Calculated properties

formula & symmetry & system & method & remark & result \\
\hline
gaseous CoClBr & - & name: bromochlorocobalt & binary-encounter-Bethe (BEB) theory on Hartree-Fock orbitals with an ωB97M-V threshold & not checked against measurements; Hartree-Fock's electronic state may differ from DFT's & electron-impact ionization rate constant (Maxwellian EEDF, T$_{e}$ = 2 eV) 2.2e-16 m³/s; electron-impact ionization rate constant (Maxwellian EEDF, T$_{e}$ = 3 eV) 2e-15 m³/s; electron-impact ionization rate constant (Maxwellian EEDF, T$_{e}$ = 5 eV) 1.4e-14 m³/s; electron-impact ionization rate constant (Maxwellian EEDF, T$_{e}$ = 10 eV) 7.2e-14 m³/s \\
RuAl(110) at a terrace F density of 9.0 per nm² & - & etch step *AlF + *F → AlF2(g) (the Al is an adatom, and takes F from the terrace), 1.00 nm^2 surface supercell & r²SCAN+rVV10 & not checked against measurements; r2SCAN+rVV10's magnetism here may be an artefact & activation energy from the initial state 0.09 eV; reverse reaction barrier with the products still adsorbed 0.37 eV \\
OH-terminated amorphous HfO$_{2}$ (6.7 OH nm⁻²) & - & imidazole adsorbed, lateral cell area 1.19 nm², under 10 Pa of gas & transition-state theory on optB88-vdW//r²SCAN+rVV10 & not checked against measurements; one patch of a glass that a learned potential made & base-10 logarithm of the equilibrium fractional coverage of the intact adsorbate at 250 °C, without reactions -0.2 \\
LiIrB (lithium iridium boride) & No. 70 & r²SCAN geometry, a < b < c setting & r²SCAN + spin-orbit coupling & - & Sharvin conductance per unit area through the (111) plane 0.128 ×10¹⁵ S/m² \\
wurtzite ZnO & P63mc & Sn on Zn's site next to a vacancy of Zn, charge +2, spin 1, about Cs symmetry, nucleus: O with 3 Zn at 2.00 to 2.02 Å, with the most spin, mean of 2 alike & r²SCAN on HSE06 geometries & in a test radical the isotropic part was over 25% off the all-electron value & ¹⁷O isotropic hyperfine coupling constant -36.7 MHz; ¹⁷O axial hyperfine parameter b with A∥ = a + 2b -44.1 MHz \\
Si & - & $\mathrm{Sn_{Si}}$-$\mathrm{Si_{i}}$ pair, spin-polarized, total moment 0 μB at charge state +2 and 1 μB at charge state +1 & HISS + one-dimensional multiphonon theory with HSE06 coupling & one charge is never the lowest (negative U); the carrier changes its orbital on the way; from an extrapolated curve; such values missed their lab check badly, and real capture can be far faster & direct non-radiative multiphonon capture cross-section for holes at room temperature, defect initially in charge state +1 5.6e-20 cm² \\
amorphous In-Ga oxide (In:Ga = 3:1) & - & O atom (bonded to 2 In and 1 Ga; to 3 In without the defect; 2.27 Å from the defect) at an O vacancy (charge +2; the missing O was bonded to 1 In and 2 Ga; nearest metals Ga at 2.0 Å, Ga at 2.1 Å, In at 2.2 Å, Ga at 3.2 Å and In at 3.2 Å) & LAK on r²SCAN geometries & such values missed their lab check; a learned potential made the glass & oxygen-17 quadrupolar coupling C_Q 5.44 MHz \\
Os & No. 194 & unsupported (0001) film with a thickness of 1.51 nm, made, conduction along [1$\bar{1}$00] at 300 K, 7 atomic planes thick & r2SCAN meta-GGA & not checked against measurements & Sharvin conductance per unit width 26.5 G₀/nm; area-specific ballistic conductance G$_{bal}$/A 1.36 ×10¹⁵ S/m²; ballistic G/A as a fraction of the bulk value 1.21; fraction of bulk conductivity at the same constant scattering time 1.02 \\
hydrogen-covered Si$_{0.75}$Ge$_{0.25}$ (001) surface with 2×1 periodicity, apart from the reaction site & - & reaction SiHCl3(g) → SiHCl2* + Cl* (dissociative adsorption) at the two atoms of one dimer (bare Si and bare Si), periodic surface cell, 2.41 nm² & transition-state theory on HSE06-D3(BJ)//r²SCAN+rVV10 with a ωB97M-V cluster correction & r2SCAN+rVV10 missed its lab check on barriers; one random arrangement of the alloy & log rate (base 10, s⁻¹ per free site) with the gas at 1 Torr as the initial state, at 400 °C 2.7; log rate (base 10, s⁻¹ per free site) with the gas at 1 Torr as the initial state, at 600 °C 2.4; log rate (base 10, s⁻¹ per free site) with the gas at 1 Torr as the initial state, at 800 °C 2.3; log rate (base 10, s⁻¹ per free site) with the gas at 1 Torr as the initial state, at 1000 °C 2.2; log10[k(400 °C)/s⁻¹], starting from the adsorbed state 10.3; log10[k(600 °C)/s⁻¹], starting from the adsorbed state 10.6 \\
O(2×2)/Ru(0001) surface with hcp-site O at 1/4 ML coverage & - & Cl atom (in Cl4Si2; bonded to Si; one of 2 alike) of reacted Si2Cl6 (split into Cl4Si2 (on O and Ru) and 2 × Cl (on Ru)), adsorption density 0.99 nm⁻² & r²SCAN+rVV10 & other products may be lower & bonded Cl–Si distance 2.07 Å; perpendicular height above the outermost heavy atom of the adsorbate-free substrate 2.6 Å \\
pyridine adsorbed on Ge(100)-(2×1), with one H on each dimer atom & - & undissociated, 0.78 molecules/nm² & ωB97M-V//r²SCAN+rVV10 & not checked against measurements & E$_{ads}$ (negative for stable adsorption) -0.36 eV \\
InP:Mg (F-43m, N_Mg = 7.3×10²⁰ cm⁻³, 3.7% of In sites) & - & periodic doping, neutral charge state, lattice vectors held at pristine r2SCAN+rVV10 values, SOC off & LAK on r²SCAN geometries & not checked against measurements & energy of the VBM above the Fermi level for the undoped host at the same hole concentration, assuming rigid bands 0.185 eV; N(E$_{F}$) of the undoped host with rigid bands at the same hole concentration 6e+21 per eV per cm³ \\
gas-phase reaction BMe2(NiPr2) → BMe2(NHiPr) + propene & - & - & CCSD(T)//PBE0-D3(BJ) & not checked against measurements & one-step activation enthalpy at 298 K 341.0 kJ mol⁻¹ \\
Mg in place of one Al atom 1.1 Å below the Al-terminated Al3Ta(110) surface & - & - & r²SCAN+rVV10 on rescaled rev-vdW-DF2 geometries & the same calculation in rev-vdW-DF2 missed its lab check on pure metals & substitutional energy of Mg at the Al site (μ_Mg and μ_Al from the pure solids) 0.98 eV; segregation energy E$_{seg}$ with respect to the same type of site at a depth of 4.0 Å (negative if this site is favoured) -0.04 eV \\
amorphous Al2O3 with 7.2 OH per nm² & - & tetrakis(dimethylamido)hafnium adsorbed on a full inhibitor layer of aniline (bound by aniline + OH* → C6H6N* + H2O; 4.5 per nm²), 1.11 nm² cell & r²SCAN+rVV10 & not checked against measurements; one patch of a glass that a learned potential made; the slab has a lower form & E$_{ads}$ of the molecule (negative = bound) -0.72 eV \\
monoclinic As$_{2}$Se$_{3}$ & - & point defect $\mathrm{Cl_{i}}$, Δμ$_{i}$ = 0 for all elements, relative to the elemental phases & r²SCAN+rVV10 with HSE06 band edges & a lower state may be missing; not converged with the cell's size; not checked against measurements & midgap formation energy 0.28 eV; defect charge state q (E$_{F}$ at midgap) -1 e \\